We ran DD-RSH-CAM on Ni incorporated on the Cu sublattice in K2CuP (Cmcm, no. 63) (1 in 8) and found that its net spin moment of the cell is 1 μB and its largest spin moment on one atom is 1.028 μB.
We ran r²SCAN on H incorporated on the O sublattice (site 1 of 3) in K2S2O5 (P2_1/m, no. 11) (1 in 20) and found that its net spin moment of the cell is 1 μB and its largest spin moment on one atom is 0.169 μB.